* ruthenium(0001) carrying a quarter monolayer of oxygen in hcp hollows, (2×2), band of the C-C stretch of CH bonded to two C and Ru (mixed with the bend of CH bonded to two C and Ru; the highest in wavenumber of 4 such; 2 modes per cell) at the reacting site after the step RuCp2 → Ru(C5H5)* + C5H5*, lateral cell size 1.0 nm²: r²SCAN+rVV10 (remark: such values missed their lab check in r2SCAN+rVV10; the product may have lower forms) intensity-weighted mean harmonic frequency 1371 cm⁻¹, harmonic vibrational frequency upon H-to-D isotopic substitution 1344 cm⁻¹
* NH2/NH-terminated β-Si3N4(0001) (6.0 NH2 nm⁻², 6.0 NH nm⁻²), loss peak (mostly the scissor of NH2 bonded to Si) in the infrared difference spectrum (after less before, reacting groups only, field normal to the surface, 20 cm-1 line width) of the step N-H* + HfI4 → N-HfI3* + HI, lateral cell size 1.5 nm²: r²SCAN+rVV10 (remark: such values missed their lab check in r2SCAN+rVV10; the product may have lower forms) harmonic frequency ω 1540 cm⁻¹
* α-cristobalite SiO2(101) with 4.9 single silanols per nm², band of the O-H stretch of hydrogen-bonded OH bonded to Si (mixed with the antisymmetric C-H stretch of CH3 bonded to N; C-H stretch of CH3 bonded to N; the lower in wavenumber of 2 such; one mode per cell) at the reacting site after the step O-H* + Mo(NMe2)4 → O-Mo(NMe2)3* + HNMe2, 1.6 nm² cell: r²SCAN+rVV10 (remark: such values missed their lab check in r2SCAN+rVV10; the product may have lower forms) harmonic frequency ω 3015 cm⁻¹, harmonic vibrational frequency upon H-to-D isotopic substitution 2209 cm⁻¹
* a-InGaZnO4 (6.9 OH/nm²), band of the O-H stretch of hydrogen-bonded OH bonded to Ga and In (one mode per cell) at the reacting site before the step O-H* + O-MoO2Cl* → (O)2MoO2* + HCl (earlier: MoO2Cl2 binds at O-H and loses Cl as HCl), lateral cell size 1.2 nm²: r²SCAN+rVV10 (remark: such values missed their lab check in r2SCAN+rVV10; one small patch, and a learned potential made the glass) harmonic frequency ω 3372 cm⁻¹, harmonic vibrational frequency upon H-to-D isotopic substitution 2459 cm⁻¹
* bare Mo(110) surface, loss peak (mostly the umbrella of CH3 bonded to three Mo) in the infrared difference spectrum (after less before, reacting groups only, field normal to the surface, 20 cm-1 line width) of the step Me* → CH2* + H* (earlier: Me is adsorbed alone), lateral cell size 1.1 nm²: r²SCAN+rVV10 (remark: such values missed their lab check in r2SCAN+rVV10; the product may have lower forms) harmonic frequency ω 1254 cm⁻¹